| crystal | space group | functional | shear modulus [GPa] | Young's modulus E [GPa] |
|---|---|---|---|---|
| TiMg$_2$B$_4$O | R$\bar{3}$m, no. 166 | DFT-PBE | 141 | 333 |
| AlMgY | P$\bar{6}$2m, no. 189 | DFT (r2SCAN) | 48 | 113 |